Crystal  Symmetry  Case  Method  Remark  Result
BH2* → BH* + H* on Cu(111)  -  -  rev-vdW-DF2  this method missed its lab check  activation barrier from the adsorbed reactant 0.51 eV
orthorhombic LuSi  Cmcm, orthorhombic  lutetium-site vacancy  PBEsol + dilute-defect thermodynamics  the same calculation in r2SCAN missed its lab check on diffusion in compounds  effective (Arrhenius) formation energy at 300 °C (stoichiometric crystal) 2.25 eV; effective (Arrhenius) formation energy at 300 °C (0.2 at.% excess Lu) 4.52 eV; effective (Arrhenius) formation energy at 300 °C (0.2 at.% excess Si) 0.98 eV
pair of neutral Cr and Y atoms in vacuum  -  energetically lowest electronic state obtained  scalar-relativistic r2SCAN  -  energy of the next electron configuration found above the lowest (0.25 Å apart) 0.92 eV; energy of the next electron configuration found above the lowest (0.3 Å apart) 0.18 eV; energy of the next electron configuration found above the lowest (0.35 Å apart) 0.70 eV; energy of the next electron configuration found above the lowest (0.45 Å apart) 0.40 eV; energy of the next electron configuration found above the lowest (1 Å apart) 0.13 eV; energy of the next electron configuration found above the lowest (1.1 Å apart) 0.66 eV
alpha-Al2O3  R-3c  Ce on Al's site  DD-RSH-CAM  less sure for a partly filled d or f shell; the carriers may be the host's own; a charge may not be stable; the host's gap may be too wide; not checked against measurements  transition level above valence band (+2/+1) 1.45 eV; transition level below conduction band (+2/+1) 8.53 eV